DFT results

Q: What does DFT-r2SCAN give for NbNi2CoAl2 (#51)?
A: The volume is 12.4 Å³/atom.

Task: estimate the r²SCAN+D3(BJ) result for ordered GaSe0.5S0.5 (#160) (biaxial ε∥ = +1%, (0001) plane).
Answer: theoretical band gap 1.51 eV

Task: estimate the DFT-PBEsol result for Cs2ThBr6 (Fm-3m).
Answer: bulk modulus 10 GPa

Task: estimate the LAK result for MgFeC2O6 (#148).
Answer: magnetic moment 0.40 μB/atom

Task: estimate the HSE06+D3 result for ordered GaTe0.625Se0.375 (#6) (Pm-ordered, unlike-pair fraction 53%).
Answer: theoretical smallest direct gap 1.240 eV and energy relative to the Pm order with 36% unlike pairs -6.771 meV/atom

Q: What does GW (G0W0@HSE06) give for CSe2 (#60)?
A: The theoretical band gap is 4.83 eV.

Q: What does GFN1-xTB (tight binding) give for Sn5Ge10C (#156)?
A: The volume is 25.2 Å³/atom.

Task: estimate the DFT-r2SCAN result for Mg5Ag3 (Cmmm).
Answer: density of states within about 0.2 eV of the Fermi level 0.268 states/eV per atom